First-principles data

Task: estimate the HSE06 on r²SCAN geometries result for an In atom (with a share of the trapped electrons; neighbours O at 2.27, 2.27, 2.29 and 2.40 Å; nearest metal Zn at 2.68 Å; 1.6 Å from the defect) at an O vacancy (charge 0; the missing O was bonded to 1 In and 3 Zn; nearest metals Zn at 1.6 Å, In at 1.6 Å, Zn at 2.3 Å, Zn at 3.0 Å and Zn at 3.1 Å) in amorphous InGaZnO4 of low density (4.75 g/cm³) (remark: such values missed their lab check, which had only other elements; a learned potential made the glass; includes a lasting rearrangement of the glass).
Answer: ¹¹⁵In C_Q -212 MHz and quadrupole asymmetry parameter η 0.26

Task: estimate the r²SCAN with semicore states result for an In atom (bonded to 5 O at 2.10 to 2.18 Å) in amorphous-phase In2O3 (defect-free, quenched sample 3) (remark: such values missed their lab check, which had only other elements; a learned potential made the glass).
Answer: ¹¹⁵In C_Q -140 MHz